Calculated properties

r2SCAN predicts that Mg2Zn2Si5P7 (P2) has a ρ_calc of 2.76 g/cm^3, an energy relative to competing phases of 105 meV/atom and a cohesive energy E_c of 3.66 eV per atom.

r²SCAN+rVV10 predicts that Zr2OsPtSb2 (P-4m2) has a ρ_calc of 10.57 g/cm^3, an energy relative to competing phases of -132 meV/atom and a cohesive energy E_c of 6.29 eV per atom.

r²SCAN+D4 gives AlSbO3 (P-31m) a ρ_calc of 3.69 g/cm^3 and an energy relative to competing phases of 20 meV/atom.

r2SCAN gives LaGeB (I4_1md) a ρ_calc of 6.59 g/cm^3, an energy relative to competing phases of 361 meV/atom, a cohesive energy E_c of 5.10 eV per atom and a density of states at the Fermi level of 0.14 per eV per atom.

r2SCAN gives NbZnAl2 (I-4m2) a ρ_calc of 5.65 g/cm^3, a cohesive energy E_c of 4.08 eV per atom and a density of states at the Fermi level of 0.352 per eV per atom.

PBE predicts that Y2MgCd2 (I4/mmm) has a ρ_calc of 5.53 g/cm^3, an energy relative to competing phases of 83 meV/atom, a cohesive energy E_c of 2.50 eV per atom and a density of states at the Fermi level of 0.39 per eV per atom.

r²SCAN+rVV10 gives PtBr2F2 (Cmmm) a ρ_calc of 6.96 g/cm^3, an energy relative to competing phases of -59 meV/atom and a cohesive energy E_c of 3.12 eV per atom.

r2SCAN gives V2BeBP (P-6m2) a ρ_calc of 4.85 g/cm^3, an energy relative to competing phases of 76 meV/atom, a cohesive energy E_c of 5.21 eV per atom and a density of states at the Fermi level of 0.34 per eV per atom.